## O5Sb5Tb9 (P4/n)
r²SCAN results
mean Bader basin volume (Tb): 17.2 Å³
mean Bader basin volume (Sb): 42.1 Å³
mean Bader basin volume (O): 13.6 Å³

## CuFeNiPt (I-4m2)
r²SCAN results
mean Bader basin volume (Fe): 10.0 Å³
mean Bader basin volume (Ni): 11.2 Å³
mean Bader basin volume (Pt): 17.9 Å³
mean Bader basin volume (Cu): 10.7 Å³